First-principles data

r2SCAN+rVV10 run on BaAu2O4 [I41/a] finished: density = 9.35 g/cm³, energy above competing phases = -221 meV/atom, cohesive energy = 4.29 eV/atom